Calculations on cubic Ba<sub>3</sub>MgO (space group Pm-3m) (biaxially strained by -2% in the (001) plane) with SCAN yield a D(E) averaged from about 0.2 eV below to about 0.2 eV above E<sub>F</sub> of 0.835 states/eV per atom, a strain-induced change in total energy of 1.159 meV per atom and a mean in-plane stress (negative in compression) of -0.513 GPa.
With AM05, we obtain for hexagonal NiCu<sub>2</sub>Sn<sub>2</sub> (space group P-6m2) a D(E) averaged from about 0.2 eV below to about 0.2 eV above E<sub>F</sub> of 0.251 states/eV per atom.
With mBEEF, we obtain for BaIn2H2 (space group P-3m1) a D(E) averaged from about 0.2 eV below to about 0.2 eV above E<sub>F</sub> of 0.049 states/eV per atom.
Calculations on orthorhombic Hf<sub>2</sub>TaN (space group Cmmm) with optB86b-vdW yield a D(E) averaged from about 0.2 eV below to about 0.2 eV above E<sub>F</sub> of 0.436 states/eV per atom.
Calculations on Rb2HgBi (space group Cmcm) with r²SCAN+SOC yield a D(E) averaged from about 0.2 eV below to about 0.2 eV above E<sub>F</sub> of 0.498 states/eV per atom.
Calculations on orthorhombic SnSi<sub>2</sub>CGe<sub>2</sub> (space group Imm2) with r²SCAN+rVV10 yield a D(E) averaged from about 0.2 eV below to about 0.2 eV above E<sub>F</sub> of 0.189 states/eV per atom.
With PBEsol, we obtain for orthorhombic AuCu<sub>2</sub>Ag (space group Pmmm) (remark: doubtful: the average over energy may be far from the value at the Fermi level itself, and can even change the other way) a D(E) averaged from about 0.2 eV below to about 0.2 eV above E<sub>F</sub> of 0.284 states/eV per atom.
With PBEsol+SOC, we obtain for beta-W (remark: doubtful) a D(E) averaged from about 0.2 eV below to about 0.2 eV above E<sub>F</sub> of 0.378 states/eV per atom.
With GAM, we obtain for TiVMo2O6 (space group R3) a D(E) averaged from about 0.2 eV below to about 0.2 eV above E<sub>F</sub> of 0.679 states/eV per atom, a spin polarization P close to the Fermi level of -1.30 % and a maximum site-projected spin moment of 1.564 Bohr magnetons.
With AM05, we obtain for Pt6AuBi (space group Fm-3m) a D(E) averaged from about 0.2 eV below to about 0.2 eV above E<sub>F</sub> of 0.886 states/eV per atom.
With LDA, we obtain for trigonal Ce<sub>2</sub>O<sub>2</sub>Te (space group P-3m1) a D(E) averaged from about 0.2 eV below to about 0.2 eV above E<sub>F</sub> of 2.897 states/eV per atom, a spin polarization P close to the Fermi level of 81.50 % and a maximum site-projected spin moment of 0.771 Bohr magnetons.
With WC, we obtain for orthorhombic TiWPtAl<sub>3</sub> (space group Amm2) (ε_[010] = -3%, uniaxial) a D(E) averaged from about 0.2 eV below to about 0.2 eV above E<sub>F</sub> of 0.318 states/eV per atom.